Computed values

At the rev-vdW-DF2 level, substitutional Se on the Cl site (SeCl) (1-fold site) in ZrCl4 [P-1] (1-in-24 replacement) (remark: doubtful: it relaxed to a cell whose proportions differ from the given one's by over 8%) shows an energy of substitution of 2.96 eV. According to r2SCAN+D3(BJ), substitutional Bi on the Zn site (BiZn) (site 2 of 4) in MgZn4SSe4 [R3m] (1-in-12 replacement) has a total spin moment per cell of 1 Bohr magnetons and a largest atomic spin magnetic moment of 0.235 Bohr magnetons. According to PBEsol, the HfO2(010) surface [P2_12_12] (t_film = 5.1 Å) has an E_surf of 2.47 J/m^2. According to LDA, the ordered Mg0.5Zn0.5Se(10-10) surface [P6_3mc] (t_film = 3.6 Å) has a valence band maximum below the vacuum level of 6.26 eV. At the PBEsol level, the LaCuOTe(100) surface [P4/nmm] (t_film = 4.1 Å) shows a calculated band gap of 0.80 eV. When bulk LaCuOTe (P4/nmm) is measured, the band gap is 2.31 eV (298 K, bulk sample). According to PBEsol, YbScSi2 [Amm2] (at a (100) biaxial strain of +0.75%, indices referred to the ordered structure's axes) has a DOS within ~0.4 eV of EF of 1.486 states/eV per atom. According to PBE+rVV10L, the beta-MoGe2(001) surface [I4/mmm] (t_film = 12.3 Å) has a WF of 4.42 eV. At the PBEsol level, the hcp Li(0001) surface [P6_3/mmc] (t_film = 5.0 Å) shows a mean distance to the closest neighbouring atom of 2.915 Å, a separation of the film's two opposite outermost atomic planes of 2.322 Å and a shortest interatomic contact of 2.915 Å. According to rev-vdW-DF2, a neutral Ta vacancy defect (VTa) in TaWSe4 [P-6m2] (relative to the pure elements, supercell of 24 atoms) has an E_form of 3.73 eV. At the PET-OMat-S (machine-learned potential) level, substitutional Sn on the Si site (SnSi) (next to 3 Ge, 2 Si and 5 W) in ordered WGe0.5Si1.5 [Fdd2] (1-in-12 replacement) shows an energy of substitution of 1.94 eV. According to PBEsol, delafossite PdCoO2 has a volume of 10.1 Å³/atom. At the PBEsol level, substitutional Cd on the Al site (CdAl) (next to 6 Ni) in PtNi2CuAl6 [P3m1] (1-in-18 replacement) shows a DOS within ~0.4 eV of EF of 0.256 states/eV per atom. At the r2SCAN+D3(BJ) level, SnGeS4 [I41/a] (remark: doubtful) shows a reciprocal of the direction-averaged inverse hole effective mass of 1.219 m_0. According to PBE, the CrS2(110) surface [I-42d] (t_film = 7.2 Å) has an E_surf of 0.01 J/m^2. At the LDA level, substitutional Pb on the In site (PbIn) (site 3 of 3) in In7Bi [P-6m2] (7.14% Pb substitution) (remark: doubtful: the k-mesh, or the interpolation on it, may be too coarse) shows a DOS within ~0.4 eV of EF of 0.455 states/eV per atom. According to PBEsol, the (001) surface plane of cuprostibite (Cu2Sb) (t_film = 12.3 Å) has a DOS within ~0.2 eV of EF of 0.406 states/eV per atom. At the rev-vdW-DF2 level, substitutional Ta on the W site (TaW) (site 3 of 4) in ordered WS0.75Te1.25 [Pm] (25% Ta substitution) shows a DOS within ~0.4 eV of EF of 0.366 states/eV per atom. At the HSE06@PBE level, the ordered GaAs0.5P0.5(010) surface [Cm] (t_film = 11.7 Å) shows a calculated band gap of 1.89 eV. In experiments on bulk GaAs0.5P0.5 (alloy, F-43m), the band gap is 2.05 eV. According to HSE06, substitutional vanadium on the W site in a sheet of ordered W0.5Mo0.5S2 (1-in-6 replacement) (remark: doubtful) has an electron affinity of 5.80 eV. At the PBEsol level, HfSiO4 [Cmmm] shows a lattice parameter a of 6.330 Å, a lattice constant c of 2.945 Å, a ρ_calc of 7.414 g/cc, a mean distance to the closest neighbouring atom of 1.848 Å and an average nearest-neighbor distance around Hf (CN = 6) of 2.049 Å. Measurements on HfSiO4 (hafnon, zircon type, I41/amd) find a density of 7 g/cm³. According to revPBE+D3(BJ), the (010) surface of LiSbSe2 [P21/m] (11.5 Å film) has an electron affinity of 4.33 eV. According to HSE06@PBE, a sheet of ZrMo2O8 [P-3m1] (2 layers) has a valence band maximum below the vacuum level of 10.00 eV. At the WC level, CsTlTiF6 [P3m1] (remark: doubtful) shows an electron effective mass of 7.25 m_0. At the PBE+D3(BJ) level, the LiCd(110) surface [Fd-3m] (t_film = 9.2 Å) (remark: doubtful: it includes the strain energy of another functional's geometry) shows an E_surf of 1.08 J/m^2. According to PBE+D3(BJ), substitutional As on the S site (AsS) (next to 3 Ta) in TaMoS2Se2 [P3m1] (1-in-8 replacement) has a DOS within ~0.4 eV of EF of 0.379 states/eV per atom. At the SevenNet-l3i5 (machine-learned potential) level, Sn4GeC3 [P-43m] shows a compression modulus of 98 GPa. According to PBEsol+D3(BJ), the Ga2AlAsSb2(100) surface [Imm2] (t_film = 4.3 Å) has an electron affinity of 4.11 eV. At the PBEsol level, substitutional Ag on the Pd site (AgPd) (site 2 of 3) in Y3Pd4 [R-3] (1-in-16 replacement) shows a DOS within ~0.4 eV of EF of 0.553 states/eV per atom. At the r2SCAN level, substitutional Sb on the Te site (SbTe) (site 2 of 4) in TaW3Se4Te4 [P3m1] (1-in-12 replacement) shows a DOS within ~0.4 eV of EF of 0.376 states/eV per atom. According to PBE, Sn substituting for Ti in Ti2HfCN2 [I4/mmm] (1 in 10) has a lattice parameter a of 3.163 Å, a lattice constant c of 13.09 Å, an average distance from the dopant site to its 6 nearest neighbors of 2.239 Å and a relative change in volume per atom of 2.327 %. According to PBEsol, the AgCoAl(100) surface [I4mm] (t_film = 7.2 Å) has an E_surf of 2.12 J/m^2. According to LDA, the Nb2Cr2CN(110) surface [P4mm] (t_film = 8.6 Å) (remark: doubtful) has a WF of 4.45 eV.